orthorhombic Zn₂PtSc (space group Pmmn) by r²SCAN => elastic tensor component C44 78.2 GPa, elastic tensor component C55 28.4 GPa, elastic tensor component C66 56.7 GPa
monoclinic ScRb₃O₃ (space group C2/m) by r²SCAN => avg. Bader vol. (Rb) 26.7 Å³, avg. Bader vol. (Sc) 10.3 Å³, avg. Bader vol. (O) 20.6 Å³
K2In2SnSe6 (space group C2/m) by r2SCAN+rVV10 => first-neighbor distance r(Sn–Se) 2.70 Å, first-neighbor distance r(In–Se) 2.76 Å, first-neighbor distance r(K–Se) 3.28 Å
orthorhombic ZrNBr (space group Pmmn) by r2SCAN+rVV10 => elastic tensor component C11 173 GPa, elastic tensor component C12 52.3 GPa, elastic tensor component C13 12.8 GPa, elastic tensor component C22 154 GPa, elastic tensor component C23 14.6 GPa, elastic tensor component C33 31.3 GPa
orthorhombic AuPt₂Sr₂ (space group Immm) by r²SCAN => plasma frequency 4.00 eV, √⟨v_F²⟩ 6.74 ×10⁵ m/s, ρλ 21.9 ×10⁻¹⁶ Ω m², minimum plasma energy ħω_p 3.17 eV, plasma frequency along the direction where it is highest 4.80 eV, ρ × λ (best axis) 17.3 ×10⁻¹⁶ Ω m²
tetragonal CrLi₆I₈ (space group I4/mmm) by r2SCAN+U+rVV10 => magnetic moment per atom 0.3 μB per atom
hexagonal ZnAu₂Mg₃Y₃ (space group P6̄2m) by r²SCAN => electric field gradient Vzz at Y 4.38 ×10²¹ V/m², EFG asymmetry parameter η at the Y site 0.20, electric field gradient Vzz at Mg 0.42 ×10²¹ V/m², EFG asymmetry parameter η at the Mg site 0.33, absolute value of the nuclear quadrupole coupling constant of magnesium 2.03 MHz, highest Mg NQR frequency 0.595 MHz
tetragonal Sn₄ZnIr₃Sr₂ (space group P4̄m2) by r²SCAN => N(EF) with SOC 0.59 per eV per atom
monoclinic Mn₃CaN₃ (space group P2₁/m) by r²SCAN => elastic tensor component C44 84.2 GPa, elastic tensor component C55 82.9 GPa, elastic tensor component C66 73.4 GPa, elastic tensor component C15 -18.6 GPa, elastic tensor component C25 4.1 GPa, elastic tensor component C35 12.2 GPa
rhombohedral Cu₂Ni₇Ca₃ (space group R3̄m) by r²SCAN => cell volume per atom 14 Å^3/atom
monoclinic BeCsH₃ (space group C2/m) by r²SCAN => first-neighbor distance r(Be–H) 1.42 Å, first-neighbor distance r(Cs–H) 3.02 Å
trigonal NiZn₂Rb₃F₉ (space group P3̄m1) by r2SCAN+U => me* 7.30 m_0